Calculated properties

SevenNet-0 (machine-learned potential) predicts that Sc4Au6LiCu [I4mm, tetragonal] has a Hill-averaged shear modulus GH of 23.54 GPa, a Hill Young's modulus EH of 65.70 GPa, a second-order elastic constant C11 of 139.3 GPa, a second-order elastic constant C12 of 74.26 GPa, a second-order elastic constant C13 of 94.44 GPa and a second-order elastic constant C33 of 143.7 GPa.